Simulation summary

SCAN+rVV10 predicts that GdBa2SbO6 [#225] has a maximum site-projected spin moment of 6.826 Bohr magnetons. rVV10 gives OsS2Br12 [#12] (on the lattice of OsSe2Br12) a maximum site-projected spin moment of 1.199 Bohr magnetons. HISS predicts that NpCl3 [#176] has a maximum site-projected spin moment of 3.795 Bohr magnetons. r²SCAN gives CrTaTi4C4 [#156] (remark: doubtful) a maximum site-projected spin moment of 2.546 Bohr magnetons.